First-principles data

According to DD-r2SCANH, NaSrInF6 (space group P312) (on the lattice of NaSrGaF6) has a calculated band gap of 11.74 eV.
At the PBEsol level, Hf2CN4 (space group P-3m1) shows a calculated band gap of 2.52 eV.
At the HSE06 level, Ra2LaBiO6 (space group R-3) shows a calculated band gap of 3.50 eV.
According to HSE06, CaSnS2 (space group P2_1/m) (on the lattice of SrSnS2) has a calculated band gap of 1.02 eV.
According to B3PW91, K2MgGeTe4 (space group I-42m) has a calculated band gap of 1.89 eV.
At the PBEsol level, NbWRhCu (space group Pmm2) shows a calculated band gap of 0.00 eV.
At the DD-RSH-CAM level, K2PbGeBr6 (space group R3) (at 3 GPa) shows a calculated band gap of 2.93 eV.
According to HISS, Cu4Si (space group I4/m) (+0.75% uniaxial strain along [001]) has a calculated band gap of 0.00 eV.
At the M05 level, BiP3 (space group R3) shows a calculated band gap of 1.80 eV.
At the LDA level, Hf4CB3 (space group P4/mmm) shows a calculated band gap of 0.00 eV.
According to PBEsol+DMFT, RuCuAl2 (space group Cmme) has a calculated band gap of 0.00 eV.
At the r²SCAN level, Li3UO4 (space group I4/mmm) (+2% uniaxial strain along [100]) shows a calculated band gap of 1.18 eV.